Calculated properties

1. (11-20)-oriented RbCoBiCl6 surface in P312, trigonal, d_slab = 13.4 Å: r2SCAN+rVV10 EA 4.71 eV
2. imiterite (Ag2HgS2), (010) surface, d_slab = 7.9 Å: HSE12s EA 4.22 eV
3. silver nickel oxide, (001) surface slab, ~7 Å thick, indexed on the ordered crystal's axes: HSE06 hybrid DFT (remark: doubtful) EA 4.77 eV
4. tungsten(IV) telluride, ultrathin sheet: DFT (PBEsol) EA 3.54 eV